Crystal & Case & Functional & Remark & Free energy of activation ΔG$_{act}$ (80 °C, max. rise from reactants or any prior minimum) [kJ mol⁻¹] & log10 of the Eyring rate constant per bond (s⁻¹) at 80 °C and 1 M etchant \\
\hline
the aqueous cleavage of the Si-Si bond of SiH(SiH3)2-SiH3 (a cluster model of silicon) by HF & no further explicit waters, etchant at 1 mol/L, direct path with no adduct & ωB97M-V/SMD//B3LYP-D4 & this method missed its lab check; the change with temperature is unreliable & 193.5 & -15.8 \\